Calculated properties

Crystal & Symmetry & Functional & Remark & Calculated E_g [eV] \\
\hline
CdSr2BaO4 & Cmcm, orthorhombic & r2SCAN & - & 2.69 \\
NiBiTe & Pmn21, orthorhombic & HSE06 & - & 0.00 \\
MoTaCa2O6 & P21/m, monoclinic & HSE06 & - & 2.35 \\
Cs2Ge4O9 & P63/m & r2SCAN & - & 3.52 \\
VMnF6 & P-1, triclinic & HSE06 & - & 2.43 \\
ordered Hf0.5Ti1.5Fe & P4/mmm, tetragonal & r2SCAN & - & 0.00 \\
Rh2CrTi3 & Cmmm, orthorhombic & r2SCAN & - & 0.00 \\
Cu4Dy3Si4 & Immm, orthorhombic & r2SCAN & 4f levels left out & 0.00 \\
WCs2I6 & Fm-3m, cubic & r2SCAN+U+rVV10 & - & 0.95 \\
ScHfNiPt & F-43m & r2SCAN & - & 0.00 \\
Cu6OF11 & P1, triclinic & HSE06 & - & 1.98 \\
Sn2NpNa3Se6 & C2/m, monoclinic & r2SCAN+rVV10 & - & 0.00 \\